Calculated properties

PBE+D3(BJ) predicts that tetragonal Mo1 O1 S1 (P4/nmm) has a lattice constant a of 3.219 Å, a lattice constant c of 7.785 Å, a density of 5.928 g/cm³ and a mean distance to the nearest neighbour of 2.247 Å. PBEsol predicts that orthorhombic Al2 O5 Si1 (Cmcm) has an energy relative to the P-1 structure of 75.31 meV/atom. PBE+D3 gives trigonal H1 Na2 (P-3m1) a density of states within about 0.2 eV of the Fermi level of 0.175 states/eV per atom and a mean Fermi velocity of 7.619 10⁵ m/s. TPSS gives rhombohedral Cr7 Mo6 (R-3m) a calculated band gap of 0.00 eV. r2SCAN predicts that SnSi11 (Cm) (at 8 GPa) has a volume of 21.0 Å³/atom. WC gives Co7PtPd6 (P4/mmm) (at 4 GPa) a net magnetic moment of 1.10 μB/atom. r2SCAN gives trigonal Al1 Ga1 N2 (P3m1) (remark: doubtful: it includes the strain energy of another functional's geometry) a formation energy of -1.10 eV/atom. revPBE predicts that tetragonal Ge3 Sn1 (P-4m2) has a density of states within about 0.2 eV of the Fermi level of 0.067 states/eV per atom. PBEsol predicts that cubic GeTe (germanium telluride) (Fm-3m) (on the lattice of MnTe) (remark: doubtful) has a density of states within about 0.2 eV of the Fermi level of 0.170 states/eV per atom. PBEsol predicts that cubic zirconia (Fm-3m) has an energy relative to the P21/c structure of 48.62 meV/atom. PBE+rVV10L predicts that cubic Al (aluminum) (Fm-3m) (remark: doubtful) has a mean Fermi velocity of 14.41 10⁵ m/s. SCAN predicts that trigonal Cd4 S2 Se1 Te1 (P3m1) (remark: doubtful: it includes the strain energy of another functional's geometry) has a formation energy of -0.66 eV/atom.